Formula  Symmetry  Method  Result
Ta₂ZnAl  #139  SOGGA  resistivity times mean free path, ρλ (along c) 14.03 10⁻¹⁶ Ω m²
NbW2Au3  P4/mmm  r²SCAN+SOC  energy of formation 0.27 eV/atom